Computed values

formula & space group & theory & remark & result \\
\hline
DyCsSe2 & R-3m & hybrid DFT (HSE06) & doubtful: the run may have ended in a false, metastable or unconverged electronic or spin state & DOS near E$_{F}$ (about ±0.2 eV) 0.726 states/eV per atom; spin polarization P close to the Fermi level -100 % \\
Cr$_{2}$TaWN$_{4}$ & P3m1 & DFT-PBEsol & doubtful: the average over energy may be far from the value at the Fermi level itself, and can even change the other way & DOS near E$_{F}$ (about ±0.2 eV) 0.450 states/eV per atom \\